Simulation summary

crystal  space group  theory  result
RbSn2Cl5  I4/mcm  r2SCAN+rVV10  Rb 4p orbital occupancy per atom 6.0; occupied Rb 4p band center relative to the valence band maximum -9.19 eV; Sn 5s orbital occupancy per atom 1.9; occupied Sn 5s band center relative to the valence band maximum -4.26 eV; Sn 5p orbital occupancy per atom 1.4; Cl 3p orbital occupancy per atom 5.5
Eu-123 (Ba2EuCu3O7)  -  r²SCAN  Cu 3d orbital occupancy per atom 9.2; DOS-weighted average of E − EF over occupied Cu 3d states -2.75 eV; O 2p orbital occupancy per atom 5.1; DOS-weighted average of E − EF over occupied O 2p states -2.62 eV
TlEu(CO3)2  No. 15  r²SCAN  Tl 6s orbital occupancy per atom 1.9; occupied Tl 6s band center relative to the valence band maximum -2.49 eV; Tl 6p orbital occupancy per atom 0.4; occupied Tl 6p band center relative to the valence band maximum -3.39 eV; Eu 5d orbital occupancy per atom 1.1; occupied Eu 5d band center relative to the valence band maximum -4.40 eV
Sr3Pt2Al9  Immm  r²SCAN  Pt 5d orbital occupancy per atom 9.1; DOS-weighted average of E − EF over occupied Pt 5d states -3.94 eV; Al 3p orbital occupancy per atom 2.4; DOS-weighted average of E − EF over occupied Al 3p states -2.94 eV
hexagonal La2O2S  -  r²SCAN  La 5d orbital occupancy per atom 1.3; occupied La 5d band center relative to the valence band maximum -2.13 eV; La 4f orbital occupancy per atom 0.2; occupied La 4f band center relative to the valence band maximum -1.30 eV; O 2p orbital occupancy per atom 4.7; occupied O 2p band center relative to the valence band maximum -1.91 eV
NiRhTe4  No. 12  r2SCAN+rVV10  Ni 3d orbital occupancy per atom 8.8; DOS-weighted average of E − EF over occupied Ni 3d states -2.49 eV; Rh 4d orbital occupancy per atom 8.4; DOS-weighted average of E − EF over occupied Rh 4d states -2.77 eV; Te 5s orbital occupancy per atom 1.9; DOS-weighted average of E − EF over occupied Te 5s states -11.66 eV
PbLaCoSbO6  Pc  r2SCAN+U  Pb 6s orbital occupancy per atom 1.9; occupied Pb 6s band center relative to the valence band maximum -5.62 eV; Pb 6p orbital occupancy per atom 0.9; occupied Pb 6p band center relative to the valence band maximum -3.48 eV; La 5d orbital occupancy per atom 1.1; occupied La 5d band center relative to the valence band maximum -3.38 eV
K4V2O5S2  No. 12  r²SCAN  K 3p orbital occupancy per atom 6.0; occupied K 3p band center relative to the valence band maximum -12.72 eV; V 3d orbital occupancy per atom 3.1; occupied V 3d band center relative to the valence band maximum -3.67 eV; O 2p orbital occupancy per atom 4.8; occupied O 2p band center relative to the valence band maximum -3.12 eV
FeScF6  No. 148  r2SCAN+U  Fe 3d orbital occupancy per atom 5.5; occupied Fe 3d band center relative to the valence band maximum -4.73 eV; Sc 3d orbital occupancy per atom 1.0; occupied Sc 3d band center relative to the valence band maximum -2.40 eV; F 2p orbital occupancy per atom 5.6; occupied F 2p band center relative to the valence band maximum -1.75 eV
La3Pt4In2Ge2  No. 164  r²SCAN  In 5s orbital occupancy per atom 1.2; DOS-weighted average of E − EF over occupied In 5s states -5.57 eV; In 5p orbital occupancy per atom 1.9; DOS-weighted average of E − EF over occupied In 5p states -3.24 eV; Ge 4s orbital occupancy per atom 1.4; DOS-weighted average of E − EF over occupied Ge 4s states -8.56 eV
BaY2GeN4  No. 63  r²SCAN  Ba 5p orbital occupancy per atom 5.9; occupied Ba 5p band center relative to the valence band maximum -12.03 eV; Y 4d orbital occupancy per atom 1.5; occupied Y 4d band center relative to the valence band maximum -1.94 eV; Ge 4s orbital occupancy per atom 1.0; occupied Ge 4s band center relative to the valence band maximum -10.43 eV
Sc8Sn2Te  No. 12  r²SCAN  Sc 3d orbital occupancy per atom 1.9; DOS-weighted average of E − EF over occupied Sc 3d states -1.15 eV; Sn 5s orbital occupancy per atom 1.5; DOS-weighted average of E − EF over occupied Sn 5s states -7.84 eV; Sn 5p orbital occupancy per atom 3.4; DOS-weighted average of E − EF over occupied Sn 5p states -2.49 eV
Li2GeVO5  No. 129  r2SCAN+U  O 2p orbital occupancy per atom 5.0; occupied O 2p band center relative to the valence band maximum -3.85 eV
BaHg3Sb  I4mm  r2SCAN+rVV10  Sb 5p orbital occupancy per atom 4.5; DOS-weighted average of E − EF over occupied Sb 5p states -2.61 eV
Y3PtGa5  No. 189  r²SCAN  Ga 4p orbital occupancy per atom 2.3; DOS-weighted average of E − EF over occupied Ga 4p states -2.98 eV
Ca2InSi  No. 38  r²SCAN  In 5s orbital occupancy per atom 1.4; DOS-weighted average of E − EF over occupied In 5s states -5.51 eV; In 5p orbital occupancy per atom 2.9; DOS-weighted average of E − EF over occupied In 5p states -1.88 eV; Si 3p orbital occupancy per atom 3.7; DOS-weighted average of E − EF over occupied Si 3p states -1.77 eV
CsRuV2O8  C2/m  r²SCAN  Cs 5p orbital occupancy per atom 6.0; occupied Cs 5p band center relative to the valence band maximum -5.91 eV; Ru 4d orbital occupancy per atom 5.4; occupied Ru 4d band center relative to the valence band maximum -4.26 eV; V 3d orbital occupancy per atom 3.0; occupied V 3d band center relative to the valence band maximum -3.32 eV
DyNiGa4  No. 63  r²SCAN  Ga 4p orbital occupancy per atom 2.1; DOS-weighted average of E − EF over occupied Ga 4p states -3.81 eV
Sr2ZnP  Amm2  r2SCAN+rVV10  Zn 3d orbital occupancy per atom 10; DOS-weighted average of E − EF over occupied Zn 3d states -7.51 eV; P 3p orbital occupancy per atom 4.9; DOS-weighted average of E − EF over occupied P 3p states -2.74 eV
Cu3Mn4S8  Cm  r²SCAN  Cu 3d orbital occupancy per atom 9.6; DOS-weighted average of E − EF over occupied Cu 3d states -2.47 eV; Mn 3d orbital occupancy per atom 5.3; DOS-weighted average of E − EF over occupied Mn 3d states -3.47 eV; S 3p orbital occupancy per atom 4.8; DOS-weighted average of E − EF over occupied S 3p states -3.66 eV
Bi3TiNbO9  No. 4  r²SCAN  Nb 4d orbital occupancy per atom 2.5; occupied Nb 4d band center relative to the valence band maximum -3.91 eV; O 2p orbital occupancy per atom 4.9; occupied O 2p band center relative to the valence band maximum -2.52 eV
spinel ZnAl2S4  -  r²SCAN  Zn 3d orbital occupancy per atom 10; occupied Zn 3d band center relative to the valence band maximum -6.14 eV; Al 3p orbital occupancy per atom 1.7; S 3p orbital occupancy per atom 4.9; occupied S 3p band center relative to the valence band maximum -2.44 eV
K2ReCl4F2  No. 139  r2SCAN+rVV10  F 2p orbital occupancy per atom 5.6; occupied F 2p band center relative to the valence band maximum -4.57 eV
Na4Ca2SnAs4  Cc  r2SCAN+rVV10  Sn 5s orbital occupancy per atom 1.2; occupied Sn 5s band center relative to the valence band maximum -8.20 eV; Sn 5p orbital occupancy per atom 2.5; As 4s orbital occupancy per atom 1.7; occupied As 4s band center relative to the valence band maximum -9.82 eV; As 4p orbital occupancy per atom 4.5
Sc4Pd2PtAu  No. 166  r²SCAN  Au 5d orbital occupancy per atom 9.6; DOS-weighted average of E − EF over occupied Au 5d states -5.45 eV
Sn2GeTe3  Pm  r2SCAN+rVV10  Sn 5s orbital occupancy per atom 1.9; occupied Sn 5s band center relative to the valence band maximum -6.58 eV; Sn 5p orbital occupancy per atom 2.0; Ge 4s orbital occupancy per atom 1.9; occupied Ge 4s band center relative to the valence band maximum -7.83 eV; Ge 4p orbital occupancy per atom 2.2
Hf3Au  Pm-3n  r²SCAN  Hf 5d orbital occupancy per atom 3.1; DOS-weighted average of E − EF over occupied Hf 5d states -1.57 eV; Au 5d orbital occupancy per atom 9.4; DOS-weighted average of E − EF over occupied Au 5d states -5.32 eV
Cs3KAu2H6  P-3m1  r2SCAN+rVV10  H 1s orbital occupancy per atom 1.5; occupied H 1s band center relative to the valence band maximum -2.84 eV
VMoTe4  No. 8  r2SCAN+rVV10  V 3d orbital occupancy per atom 4.0; DOS-weighted average of E − EF over occupied V 3d states -1.66 eV; Mo 4d orbital occupancy per atom 5.5; DOS-weighted average of E − EF over occupied Mo 4d states -2.41 eV; Te 5s orbital occupancy per atom 1.8; DOS-weighted average of E − EF over occupied Te 5s states -11.39 eV
AgAlCl5  No. 15  r2SCAN+rVV10  Ag 4d orbital occupancy per atom 9.5; occupied Ag 4d band center relative to the valence band maximum -3.15 eV; Al 3p orbital occupancy per atom 1.4; Cl 3p orbital occupancy per atom 5.4; occupied Cl 3p band center relative to the valence band maximum -2.19 eV
Mg2Co5ZnB2  No. 127  r²SCAN  Co 3d orbital occupancy per atom 8.0; DOS-weighted average of E − EF over occupied Co 3d states -1.96 eV; Zn 3d orbital occupancy per atom 9.9; DOS-weighted average of E − EF over occupied Zn 3d states -7.20 eV; B 2p orbital occupancy per atom 2.9; DOS-weighted average of E − EF over occupied B 2p states -4.28 eV
NpBr4  No. 13  r2SCAN+rVV10  Np 6d orbital occupancy per atom 2.2; Np 5f orbital occupancy per atom 3.9; occupied Np 5f band center relative to the valence band maximum -0.85 eV; Br 4p orbital occupancy per atom 5.2; occupied Br 4p band center relative to the valence band maximum -1.87 eV